Computed values

With r²SCAN+rVV10, we obtain for ordered RbTa0.5Nb0.5Se3 in Cm, no. 8 a magnetic moment per atom of 0.00 Bohr magnetons per atom. Calculations on ScBeSi3 in Cmmm, no. 65 with DFT-PBE yield a magnetic moment per atom of 0.00 Bohr magnetons per atom. With DFT-r2SCAN, we obtain for LiNdTeS in R-3m (remark: 4f moments left out) a magnetic moment per atom of 0.00 Bohr magnetons per atom. With DFT-r2SCAN, we obtain for VPdAs in P4/nmm, no. 129 a magnetic moment per atom of 0.67 Bohr magnetons per atom.